Simulation summary

At the r2SCAN meta-GGA level, a Zn atom (bonded to 4 O; 2.78 Å from the defect) at interstitial H (charge -1; as a hydroxyl; nearest metals Zn at 2.2 Å, In at 2.4 Å, In at 2.6 Å, Zn at 2.7 Å and Zn at 2.8 Å) in amorphous In-Ga-Zn oxide (In:Ga:Zn = 2:1:3) (remark: such values missed their lab check; a learned potential made the glass; it may ionize in a larger cell; metals trap two of the electrons, and in HSE06 such forms are almost never as stable as charge +1) shows a quadrupole coupling C_Q of ⁶⁷Zn of 26.6 MHz and a field-gradient asymmetry η of 0.14.
According to optB88-vdW//rev-vdW-DF2, CH2CHCH/IrSi(011) (b < a < c setting, Si-terminated) with 15.3 Si/nm² preadsorbed (surface cell area 1.57 nm²) (remark: the same calculation in rev-vdW-DF2 missed its lab check on clean surfaces; the surface itself rearranges; an adsorbed state may be short-lived; the layer is metastable) has a formation energy (against CH4(g) and H2(g)) of 2.20 eV and a change in adsorption energy from the clean surface (positive if weaker) of -0.21 eV.
According to HSE06 hybrid DFT, Si on Ga's site next to interstitial F in InGaZnO4 (P2/m) (with its cations ordered, net spin 2 μB at charge +2 and 1 μB at charge +1) (remark: the same atoms are lower as another defect; the pair isn't bound at some charges; from an extrapolated curve; such values missed their lab check) has a relaxation energy (charge +2, from the geometry of charge +1) of 1.01 eV and a Huang Rhys factor (charge +2, from the geometry of charge +1) of 33.
According to ωB97M-V/SMD//B3LYP-D4, Si-O scission by HF2⁻(aq) in Si(OH)3-OGa(OH)2(H2O) (Ga silicate cluster) (explicit solvation by 3 further H2O, 1 mol dm⁻³ etchant, by an associative mechanism) (remark: this method missed its lab check; the metal has fewer neighbors than in many solids, so may react far more easily than its film; the metal may hold too few waters; forms with a further bridge, which can be much lower, were left out) has a Gibbs energy barrier at 25 °C (largest rise from the reactants or any minimum reached first) of 44.4 kJ/mol and a log10 of the Eyring rate per bond in s⁻¹ (25 °C, 1 mol/L of etchant) of 5.0.